According to PBEsol+DMFT, Ni1 Pt6 Ru1 (space group P4/mmm) has a largest local d moment surviving at long times in the paramagnet of 0.444 μB, a largest equal-time local magnetic moment of any d shell of 1.647 μB and a mass enhancement m*/m of 1.375.
According to PET-OMat-S (machine-learned potential), Au4 Bi4 Cu1 (space group I-42m) (at 6 GPa) has an average volume per atom of 23.1 A^3/atom.
According to DFT (PBEsol), Dy1 O1 Sn1 (space group P4/nmm) (remark: not the ground state) has a ρ of 8.293 g cm⁻³, an avg. NN distance r_NN of 2.498 Å, a unit-cell edge length a of 3.934 Å, a c-axis length of 7.692 Å and an average distance from the Dy site to its 4 nearest neighbors of 2.225 Å.
According to r2SCAN meta-GGA, Ba4Zr3O10 (space group I4/mmm) has a ρ of 6.100 g cm⁻³, an avg. NN distance r_NN of 2.264 Å, a unit-cell edge length a of 4.206 Å, a c-axis length of 30.26 Å and an average distance from the Zr site to its 6 nearest neighbors of 2.105 Å.
According to DFT-LDA, O4 Sr1 (space group P2/m) (remark: doubtful: it includes the strain energy of another functional's geometry) has a ΔH_f of -1.26 eV/atom.
At the DFT (PBEsol) level, Co8 Ir2 Ni1 Ru1 (space group C2) shows a ρ of 12.44 g cm⁻³, an avg. NN distance r_NN of 2.483 Å, a unit-cell edge length a of 8.323 Å, a b of 7.560 Å, a c-axis length of 4.378 Å and an interaxial angle β in the conventional cell of 100.0 degrees.
At the DFT-LDA level, Bi1 La4 Sb1 Se2 (space group P2/m) (remark: doubtful: it includes the strain energy of another functional's geometry) shows a ΔH_f of -1.61 eV/atom.
According to MACE-MPA-0 (machine-learned potential), Zr4AlCN4 (space group Imm2) has an average volume per atom of 11.9 A^3/atom.
According to r2SCAN meta-GGA, Ge3 O1 Ti5 (space group P63/mcm) has a unit-cell edge length a of 7.504 Å, a c-axis length of 5.220 Å, a ρ of 6.173 g cm⁻³ and an avg. NN distance r_NN of 2.434 Å.
According to HSEsol, Ba1 Ir1 O6 Si1 (space group P312) has a net spin moment of 0.33 Bohr magnetons per atom.
At the rev-vdW-DF2 level, As2 Ge2 Te5 (space group P-3m1) (+1.5% uniaxial strain along [0001]) shows an E_strained − E_unstrained of 0.637 meV/atom and a tension-positive uniaxial stress of 0.501 GPa.
According to DFT (PBEsol), Ge1 Pd7 (space group Fm-3m) has a density of states N(E) averaged over approximately E_F ± 0.2 eV of 1.293 states/eV per atom.